Simulation summary

Compound  Space group  System  lab value  Functional  Remark  Work function [eV]
rhombohedral ScSbSe2Te  R3m  nanosheet, layer count 2  -  PBE+D3(BJ)  doubtful  3.83
orthorhombic TiSi  Cmmm  (010) surface plane, 10.3 Å thin film  -  PBE  -  3.65
ScS  -  (110) surface slab, thickness: approx. 11 Å  -  optB88-vdW  -  3.20
Hf2TiCN2  P3m1  (11-20) surface, 9.5 Å film  -  r2SCAN  -  3.24
L12 Ga3Lu  -  (111) surface plane, 9.6 Å thin film  -  LDA  -  4.31
1T-PtSe2  P-3m1  nanosheet, layer count 4  -  PBEsol  -  4.85
cubic Ti  Fm-3m  (110) surface plane, 18.6 Å thin film  Ti (phase not stated): work function 4.53 eV (thermionic)  PBEsol  -  3.39
tetragonal GaIn3Te4  I-42m  (100) surface plane, 12.3 Å thin film  -  LDA  -  4.81
tetragonal CoMnTaSc  P4mm  (110) surface plane, 10.8 Å thin film  -  PBE  doubtful  4.14
WVO4  Cmmm  (100) surface, 6.6 Å film  -  PBE  -  4.64
TaAl3  -  (100) film, about 8 Å thick, with In for the outermost Al  -  LDA  -  4.53
Fe2SSe  P4mm  sheet, 1 layer  -  rev-vdW-DF2  doubtful  4.58